Computed values

Crystal, Space group, Case, Theory, Result
CoAgBi4, P21/c, -, DFT (PBE), density of states within about 0.4 eV of the Fermi energy 0.667 states/eV per atom
Au2CuIn3Sn6, "Cm, monoclinic", -, DFT (r2SCAN), density of states within about 0.4 eV of the Fermi energy 0.402 states/eV per atom
Hf2W2AlC3, "P-3m1, trigonal", -, DFT (PBE), density of states within about 0.4 eV of the Fermi energy 0.337 states/eV per atom
Ta5TiC6, "C2/m, monoclinic", -3% isotropic strain within the (001) plane, DFT (PBEsol), density of states within about 0.4 eV of the Fermi energy 0.305 states/eV per atom; strain energy 41.86 meV atom⁻¹; mean in-plane stress (negative in compression) -21.26 GPa